hydroxylated α-cristobalite SiO2(101) (single silanols, 4.9 OH/nm²), reaction Ge-O-H* + Sn(NMe2)4 → Ge-O-Sn(NMe2)3* + HNMe2 (next cycle's ligand exchange; following O-H* + GeCl4 → O-GeCl3* + HCl and then O-GeCl3* + H2O → O-GeCl2(OH)* + HCl and then O-GeCl2(OH)* + H2O → O-GeCl(OH)2* + HCl and then O-GeCl(OH)2* + H2O → O-Ge(OH)3* + HCl; the grafted Ge is bonded to one O of the surface), 1.63 nm² cell by r2SCAN+rVV10 (remark: this method missed its lab check on barriers; a lower path may exist) -> activation energy Ea measured from the adsorbed state 0.40 eV, ΔE‡ relative to separated reactants -1.25 eV, backward activation energy from the adsorbed product complex 0.82 eV, overall Ea (max. rise from any state to a later state, incl. desorption) 0.91 eV